Calculated properties

Q: What does PBE+D3(BJ) give for the (1 0 0) surface of orthorhombic Ga$_{2}$BAsSb$_{2}$ in Imm2 (7.9 Å film) (remark: doubtful: it includes the strain energy of another functional's geometry)?
A: The surface energy is 0.61 J/m2.

Task: estimate the WC result for the (1 0 0) surface of monoclinic Ni$_{4}$WTi in C2/m (7.8 Å film) (remark: doubtful: it includes the strain energy of another functional's geometry).
Answer: surface energy 3.20 J/m2